DFT results

[DFT (r2SCAN)] hexagonal boron nitride, N-Al pair (N_B–Al_B), C1-symmetric configuration, charge +2, at the experimental lattice: average N–N bond length over 2 bonds to the defect N = 1.324 angstrom, total spin magnetic moment = 0 μ_B